DFT results

Crystal  Symmetry  System  Method  Remark  Result
fluorite-type PtIn₂  -  (1 1 0) surface, 4.5 Å film  PET-OMAD-S (machine-learned potential)  -  surface energy σ 0.93 J m-2
GeSSe  -  sheet  GGA-PBEsol  -  density of states N(E) averaged over approximately EF ± 0.4 eV 0.194 states/eV per atom
perovskite YScO₃  -  -  SevenNet-0 (machine-learned potential)  -  mean atomic volume 12.6 Å³/atom
PtNiGeSi  -  (010) slab, about 12 Å thick, with Pd for the outermost Pt  WC  -  electronic density of states at the Fermi level N(EF) 0.509 states/eV per atom
Li₂ScBiS₄  C2/m  (0 1 0) surface, 5.7 Å film  SCAN  -  calculated Eg^dir 0.884 eV
ordered Hf₀.₅Zr₀.₅Nb₂CN₂  C2/m  -  MACE-MPA-0 (machine-learned potential)  -  mean atomic volume 11.5 Å³/atom
TaSiC₂  P4̄m2  -  GGA-PBE  -  density of states N(E) averaged over approximately EF ± 0.4 eV 0.516 states/eV per atom
In4Te3  R-3m  neutral N interstitial, 28-atom cell, Te-rich  GGA-PBEsol  doubtful  E_f 1.17 eV
Ge₃H  -  atomically thin sheet, with Cl for the outermost H  r²SCAN  -  E_vac − E_CBM 5.85 eV
ordered In₀.₅Ga₀.₅P₀.₅Sb₀.₅  R3m  Cd_Ga, 1 in 7  DFT-LDA  -  density of states N(E) averaged over approximately EF ± 0.4 eV 0.162 states/eV per atom
SiS2  P42/nmc  sheet, 1 layer  rSCAN  -  hole effective mass mh* harmonically averaged over directions 0.623 mₑ
ordered Al₀.₅Ga₀.₅P  P3m1  (112̄0) surface, 3.9 Å film  DFT-LDA  -  E_vac − E_CBM 4.06 eV